Simulation summary

[HISS] Al3Ag4 in Cm, (010) slab, 4.4 Å thick film: density of states within about 0.2 eV of the Fermi level = 0.407 states/eV per atom
[rev-vdW-DF2] ZnRhMg, (001)-oriented film, thickness ≈ 14 Å, indices referred to the ordered cell, Cd substituted for the outermost Mg: density of states within about 0.2 eV of the Fermi level = 0.457 states/eV per atom